Simulation summary

## 5-layer stack of BN in Ab Bc Ca Ab Ba stacking, stacking written from the bottom layer up, anion sites capitalized
r²SCAN+rVV10 results
remark: not checked against measurements
binding energy per pair of adjacent layers: 21.46 meV/Å²
electrostatic potential step Δφ across the slab (vacuum above minus below): 368.5 mV
out-of-plane 2D polarisation (positive upwards): 3.263 pC/m

## van der Waals stack of 4 MoSe2 monolayers arranged as AbA/BcB/AbA/BcB, stacking written from the bottom layer up, anion sites capitalized
r²SCAN+rVV10 results
remark: not checked against measurements
binding energy per pair of adjacent layers: 21.69 meV/Å²

## R-stacked bilayer WS2 sliding from the AbA BcB to the AbA CaC configuration, +4% in-plane biaxial strain, sites labeled bottom to top, uppercase for anions and lowercase for cations
DFT-LDA results
remark: not checked against measurements; the LDA lacks long-range dispersion
interlayer BE: 12.63 meV/Å²

## monolayer of BN atop a polar Al2Se3 monolayer isostructural with α-In2Se3, √7×√7 on √3×√3 cells, rotated by 11°, the polar layer strained to fit, the polar layer's dipole away from BN, which lies on its sixfold side
optB86b-vdW results
remark: not checked against measurements
interlayer BE: 18.42 meV/Å²
vertical separation between the closest atomic planes of neighboring layers: 3.450 Å
out-of-plane electrostatic potential difference Δφ, vacuum above minus below: -1.536 V

## 5-layer stack of WSe2 in AbA CaC AcA BaB AbA stacking, stacking written from the bottom layer up, anion sites capitalized
r²SCAN+rVV10 results
remark: not checked against measurements
binding energy per pair of adjacent layers: 22.21 meV/Å²
electrostatic potential step Δφ across the slab (vacuum above minus below): 96.5 mV
out-of-plane 2D polarisation (positive upwards): 0.854 pC/m

## 5-layer stack of GaS in AbbA BccB CaaC AbbA BccB stacking, stacking written from the bottom layer up, anion sites capitalized
DFT-LDA results
remark: not checked against measurements; the LDA lacks long-range dispersion
binding energy per pair of adjacent layers: 8.46 meV/Å²

## bilayer of H-WSTe (S-W-Te from the bottom) on MoSe2 sliding from AbA BcB to AbA CaC stacking, stacking listed bottom to top, anions in uppercase, layers strained to a common in-plane lattice constant
DFT-LDA results
remark: not checked against measurements; the LDA lacks long-range dispersion
interlayer binding energy (in AbA BcB stacking): 13.97 meV/Å²

## a parallel bilayer of GaS on H-MoTe2 sliding from AbA BccB to AbA CaaC stacking, sites lettered from the bottom, anions in capitals, strained to a common lattice
optB86b-vdW results
remark: not checked against measurements; sensitive to the choice of valence shells
interlayer binding energy (in AbA BccB stacking): 21.66 meV/Å²
sliding barrier (out of AbA BccB stacking): 21.61 meV per unit cell
sliding barrier per area (out of AbA BccB stacking): 1.975 meV/Å²
sliding barrier (out of AbA CaaC stacking): 9.33 meV per unit cell
peak interlayer shear stress (out of AbA BccB stacking): 443 MPa

## GaS monolayer on a polar CuInP2S6 monolayer, √3×√3 GaS on the Cu-free side of the 1×1 polar layer, rotated 30°, polar layer strained to match and polarized away from the interface
optB86b-vdW results
remark: not checked against measurements
interlayer BE: 19.04 meV/Å²
vertical separation between the closest atomic planes of neighboring layers: 3.150 Å
out-of-plane electrostatic potential difference Δφ, vacuum above minus below: -0.413 V

## 3-layer stack of InSe in AbbA CaaC AccA stacking, stacking written from the bottom layer up, anion sites capitalized
DFT-LDA results
remark: not checked against measurements; the LDA lacks long-range dispersion
binding energy per pair of adjacent layers: 10.05 meV/Å²

## 180°-twisted heterobilayer of PtSe2 atop HfSe2 sliding from the stacking sequence AbC AcB to AbC BaC, stacking listed bottom to top, anions in uppercase, layers strained to a common in-plane lattice constant
rev-vdW-DF2 results
remark: not checked against measurements; sensitive to the choice of valence shells
interlayer binding energy (in AbC AcB stacking): 19.82 meV/Å²
sliding barrier (out of AbC AcB stacking): 25.49 meV per unit cell
sliding barrier per area (out of AbC AcB stacking): 2.123 meV/Å²
sliding barrier (out of AbC BaC stacking): 8.80 meV per unit cell
peak interlayer shear stress (out of AbC AcB stacking): 423 MPa

## monolayer of WS2 atop a polar Al2Se3 monolayer isostructural with α-In2Se3, 2×2 WS2 on the octahedral side of a √3×√3 polar layer strained to match, 30° twist, P away from WS2
rev-vdW-DF2 results
remark: not checked against measurements
interlayer BE: 16.66 meV/Å²
vertical separation between the closest atomic planes of neighboring layers: 3.400 Å
out-of-plane electrostatic potential difference Δφ, vacuum above minus below: -1.855 V

## 2L α-In2Se3 (tetrahedral sides outward, AbBcA/BaCcB → AbBcA/CbAaC sliding), +4% in-plane biaxial strain, sites labeled bottom to top, uppercase for anions and lowercase for cations
optB86b-vdW results
remark: not checked against measurements; rough, as the gap is nearly or fully closed; sensitive to the choice of valence shells
interlayer BE: 20.71 meV/Å²
theoretical shear strength for interlayer slip: 432 MPa

## monolayer of WSe2 atop a polar Ga2Se3 monolayer isostructural with α-In2Se3, 2×2 WSe2 on the octahedral side of a √3×√3 polar layer strained to match, 30° twist, P away from WSe2
rev-vdW-DF2 results
remark: not checked against measurements
interlayer BE: 16.69 meV/Å²
vertical separation between the closest atomic planes of neighboring layers: 3.410 Å

## monolayer PtS2 on a polar monolayer of CuInP2S6, √3×√3 on 1×1 cells, rotated by 30°, the polar layer strained to fit, the polar layer's dipole away from PtS2, which lies on its side without the Cu
rev-vdW-DF2 results
remark: not checked against measurements
interlayer BE: 18.11 meV/Å²
vertical separation between the closest atomic planes of neighboring layers: 2.960 Å
out-of-plane electrostatic potential difference Δφ, vacuum above minus below: -0.626 V

## an antiparallel bilayer of HfS2 on H-MoTe2 sliding from AbA BaC to AbA CbA stacking, sites lettered from the bottom, anions in capitals, strained to a common lattice
DFT-LDA results
remark: not checked against measurements; rough, as the gap is nearly or fully closed; the LDA lacks long-range dispersion
interlayer binding energy (in AbA CbA stacking): 14.72 meV/Å²